First-principles data

PET-MAD-S 1.6 (machine-learned potential) gives Ta7In [Fm-3m] (remark: doubtful: the cell is unstable against strain in DFT) an elastic stiffness constant C11 of 124.9 GPa, an elastic stiffness constant C12 of 179.5 GPa and an elastic stiffness constant C44 of 59.85 GPa.

SevenNet-0 (machine-learned potential) predicts that SrPdO3 [P6_3mc] has an elastic stiffness constant C11 of 86.80 GPa, an elastic stiffness constant C12 of 32.61 GPa, an elastic stiffness constant C13 of 17.18 GPa, an elastic stiffness constant C33 of 82.42 GPa and an elastic stiffness constant C44 of -3.37 GPa.